First-principles data

## Mo in place of one Al atom 5.8 Å below the Al-terminated RuAl(100) surface
r2SCAN+rVV10 on rescaled rev-vdW-DF2 geometries results
remark: the same calculation in rev-vdW-DF2 missed its lab check on pure metals
E_sub (Mo replacing Al, solid Mo and Al as references): 0.55 eV

## W_Ir in Ir(111) (site depth 2.2 Å)
BEEF-vdW on rescaled rev-vdW-DF2 geometries results
remark: the same calculation in rev-vdW-DF2 missed its lab check on pure metals
E_sub (W replacing Ir, solid W and Ir as references): -1.72 eV
energy of segregation from the corresponding site 4.4 Å deep to this site (negative if favorable): -0.49 eV

## substitutional B atom in the topmost atomic layer of the stepped Mo(321) surface
rev-vdW-DF2 results
remark: this method missed its lab check on pure metals
B-on-Mo defect formation energy E_f (chemical potentials: gas-phase BH₃ − 3/2 H₂ for B, elemental solid for Mo): -1.56 eV
energy of segregation from the corresponding site 4.0 Å deep to this site (negative if favorable): -2.44 eV

## Al/Ni-terminated NiAl(110) with one Ni atom 0.2 Å below the surface replaced by Ag
rev-vdW-DF2 results
remark: this method missed its lab check on pure metals
ΔE for host + Ag(s) → host with Ag replacing one Ni + Ni(s, ferromagnetic): 0.49 eV
energy of segregation from the corresponding site 4.2 Å deep to this site (negative if favorable): -1.21 eV

## one nitrogen atom incorporated substitutionally on the titanium sublattice 4.5 Å beneath the C49-TiSi₂(021) surface terminated by silicon, axes a < c < b, N relaxes off the site
RPBE on rescaled rev-vdW-DF2 geometries results
remark: the same calculation in rev-vdW-DF2 missed its lab check on pure metals; the real surface would probably be partly covered by its own adatoms
N-on-Ti defect formation energy E_f (chemical potentials: gas-phase NH₃ − 3/2 H₂ for N, elemental solid for Ti): 4.08 eV

## single Br_Si defect 3.0 Å beneath the Si-terminated NiSi₂(111) surface
r2SCAN+rVV10 on rescaled rev-vdW-DF2 geometries results
remark: the same calculation in rev-vdW-DF2 missed its lab check on pure metals
substitutional formation energy E_f (μ_Br from gaseous HBr minus 1/2 H₂, μ_Si from bulk solid Si): 3.78 eV
energy of segregation from the corresponding site 4.6 Å deep to this site (negative if favorable): -0.15 eV

## Ti-substituted CoAl(110) (one Al replaced in the terminating Al/Co plane)
BEEF-vdW on rescaled rev-vdW-DF2 geometries results
remark: the same calculation in rev-vdW-DF2 missed its lab check on pure metals
E_sub (Ti replacing Al, solid Ti and Al as references): 0.09 eV
energy of segregation from the corresponding site 4.1 Å deep to this site (negative if favorable): 0.06 eV

## F in place of one Cu atom 5.4 Å below the Cu(100) surface
r2SCAN+rVV10 on rescaled rev-vdW-DF2 geometries results
remark: the same calculation in rev-vdW-DF2 missed its lab check on pure metals
substitutional formation energy E_f (μ_F from gaseous HF minus 1/2 H₂, μ_Cu from bulk solid Cu): 1.88 eV

## Si-terminated ZrSi₂(021) with one Zr atom 1.1 Å below the surface replaced by N, axes c < a < b, N relaxes off the site
rev-vdW-DF2 results
remark: this method missed its lab check on pure metals; metastable, as a structure with a displaced host atom lies lower
N-on-Zr defect formation energy E_f (chemical potentials: gas-phase NH₃ − 3/2 H₂ for N, elemental solid for Zr): 3.25 eV
energy of segregation from the corresponding site 4.6 Å deep to this site (negative if favorable): -1.17 eV

## Al/Sc-terminated Al₃Sc(111) with one Sc atom 0.2 Å below the surface replaced by B, B moves off-site on relaxation
BEEF-vdW on rescaled rev-vdW-DF2 geometries results
remark: the same calculation in rev-vdW-DF2 missed its lab check on pure metals; metastable, as a structure with a displaced host atom lies lower
B-on-Sc defect formation energy E_f (chemical potentials: gas-phase BH₃ − 3/2 H₂ for B, elemental solid for Sc): 2.34 eV
energy of segregation from the corresponding site 4.9 Å deep to this site (negative if favorable): -0.66 eV

## Sb_Rh in Rh(111) (site depth 4.3 Å)
BEEF-vdW on rescaled rev-vdW-DF2 geometries results
remark: the same calculation in rev-vdW-DF2 missed its lab check on pure metals
Sb-on-Rh defect formation energy E_f (chemical potentials: gas-phase SbH₃ − 3/2 H₂ for Sb, elemental solid for Rh): -1.78 eV

## Al-terminated Al₃Ti(110) with one Ti atom 4.0 Å below the surface replaced by C, C moves off-site on relaxation
RPBE on rescaled rev-vdW-DF2 geometries results
remark: the same calculation in rev-vdW-DF2 missed its lab check on pure metals
C-on-Ti formation energy E_form (chemical potentials: gas-phase CH₄ − 2 H₂ for C, elemental solid for Ti): 4.55 eV

## Si-terminated IrSi(011) with one Ir atom 3.5 Å below the surface replaced by Cu, lattice parameters b < a < c
r2SCAN+rVV10 on rescaled rev-vdW-DF2 geometries results
remark: the same calculation in rev-vdW-DF2 missed its lab check on pure metals
E_sub (Cu replacing Ir, solid Cu and Ir as references): 0.78 eV

## one Zr atom filling a single Ni vacancy 0.3 Å beneath the Ni/Si-terminated (111) facet of NiSi, shortest axis b, longest axis c, zirconium relaxes out of the lattice site
r2SCAN+rVV10 on rescaled rev-vdW-DF2 geometries results
remark: the same calculation in rev-vdW-DF2 missed its lab check on pure metals; a host atom moved far off its site
ΔE for host + Zr(s) → host with Zr replacing one Ni + Ni(s, ferromagnetic): -0.33 eV

## Nb in place of one W atom 4.4 Å below the W(110) surface
BEEF-vdW on rescaled rev-vdW-DF2 geometries results
remark: the same calculation in rev-vdW-DF2 missed its lab check on pure metals
E_sub (Nb replacing W, solid Nb and W as references): -0.37 eV

## one Zn atom filling a single Co vacancy 0.1 Å beneath the Co/Si-terminated (100) facet of CoSi
BEEF-vdW on rescaled rev-vdW-DF2 geometries results
remark: the same calculation in rev-vdW-DF2 missed its lab check on pure metals; the clean slab may be magnetic
ΔE for host + Zn(s) → host with Zn replacing one Co + Co(s, ferromagnetic): 0.51 eV

## amorphous Ni₅₅W₄₅ with one Ni atom replaced by Al, mean value over the sites sampled
RPBE on r2SCAN geometries results
remark: not checked against measurements; a learned potential made the glass
substitutional formation energy referenced to bulk Al and bulk Ni: -0.58 eV

## Si/Ti-terminated Ti₅Si₃(0001) with one Ti atom 1.1 Å below the surface replaced by P, P moves off-site on relaxation
RPBE on rescaled rev-vdW-DF2 geometries results
remark: the same calculation in rev-vdW-DF2 missed its lab check on pure metals; not fully relaxed
P-on-Ti defect formation energy E_f (chemical potentials: gas-phase PH₃ − 3/2 H₂ for P, elemental solid for Ti): 1.82 eV
energy of segregation from the corresponding site 3.8 Å deep to this site (negative if favorable): -0.29 eV

## substitutional silver impurity on a host site 2.3 Å below the stepped (101̄5) face of ruthenium
r2SCAN+rVV10 on rescaled rev-vdW-DF2 geometries results
remark: the same calculation in rev-vdW-DF2 missed its lab check on pure metals
E_sub (Ag replacing Ru, solid Ag and Ru as references): 1.92 eV
energy of segregation from the corresponding site 3.9 Å deep to this site (negative if favorable): 0.17 eV

## Si in place of one Mo atom 3.1 Å below the Si-terminated tetragonal MoSi2(112) surface
BEEF-vdW on rescaled rev-vdW-DF2 geometries results
remark: the same calculation in rev-vdW-DF2 missed its lab check on pure metals
E_sub (Si replacing Mo, solid Si and Mo as references): 3.44 eV
energy of segregation from the corresponding site 5.0 Å deep to this site (negative if favorable): -0.72 eV

## substitutional vanadium on an titanium site in a-TiN, mean value over the sites sampled
r2SCAN results
remark: not checked against measurements; a learned potential made the glass
substitutional formation energy referenced to bulk V and bulk Ti: 1.16 eV

## Si-terminated CoSi₂(111) with one Co atom 3.8 Å below the surface replaced by Al
RPBE on rescaled rev-vdW-DF2 geometries results
remark: the same calculation in rev-vdW-DF2 missed its lab check on pure metals; the thin clean slab is slightly more stable with its upper planes slid
ΔE for host + Al(s) → host with Al replacing one Co + Co(s, ferromagnetic): 2.32 eV

## Zn in place of one Al atom 4.0 Å below the Al-terminated Al3Ta(110) surface
RPBE on rescaled rev-vdW-DF2 geometries results
remark: the same calculation in rev-vdW-DF2 missed its lab check on pure metals
E_sub (Zn replacing Al, solid Zn and Al as references): 0.35 eV

## C in place of one Si atom 1.9 Å below the Si-terminated PtSi(011) surface, axes b < a < c, C relaxes off the site
r2SCAN+rVV10 on rescaled rev-vdW-DF2 geometries results
remark: the same calculation in rev-vdW-DF2 missed its lab check on pure metals
C-on-Si formation energy E_form (chemical potentials: gas-phase CH₄ − 2 H₂ for C, elemental solid for Si): 4.86 eV
energy of segregation from the corresponding site 5.1 Å deep to this site (negative if favorable): -0.31 eV